First-principles data

Task: estimate the HSE06 result for interstitial O near the interface of orthorhombic HfO2(100) on amorphous SiO2 (0.1 Å into the orthorhombic HfO2 from interface 1, bonded to 4 Hf at charge +1, bonded to 3 Hf at charge -2) (remark: one site in one model; a metastable level; its depth differs with its charge; this method missed its lab check).
Answer: thermodynamic transition level (-1/-2) with respect to the valence band maximum of orthorhombic HfO$_2$ 1.88 eV, (-1/-2) transition level below the conduction band minimum of orthorhombic HfO$_2$ 4.15 eV, (-1/-2) charge transition level above the VBM of amorphous SiO$_2$ 2.46 eV and depth of the (-1/-2) defect level below the conduction band edge of amorphous SiO$_2$ 5.01 eV